Computed values

DFT (r2SCAN) run on tetragonal TiNi3Al4(100) (space group I4/mmm, no. 139), 3.9 Å thick film finished: average distance from each atom to its closest neighbor = 2.427 Å, distance between the top and bottom atomic planes of the slab = 2.825 Å, separation of the closest pair of atoms = 2.408 Å
DFT (PBEsol) run on CuCoS2, (11-20) film, about 12 Å thick (on the ordered crystal's own axes), with Ni for the outermost Co finished: average distance from each atom to its closest neighbor = 2.140 Å, thickness between the outermost atoms = 9.843 Å, nearest-neighbor distance between a substituted site and the rest of the film = 2.147 Å
DFT (r2SCAN) run on monoclinic Sc5SiS5(100) (space group C2/m, no. 12), 11.0 Å thick film finished: average distance from each atom to its closest neighbor = 2.536 Å, distance between the top and bottom atomic planes of the slab = 9.604 Å, separation of the closest pair of atoms = 2.454 Å
hybrid DFT (HSE06) run on Li2O (space group Pnma), (001) surface, 8.7 Å film finished: average distance from each atom to its closest neighbor = 1.877 Å, distance between the top and bottom atomic planes of the slab = 7.682 Å, separation of the closest pair of atoms = 1.813 Å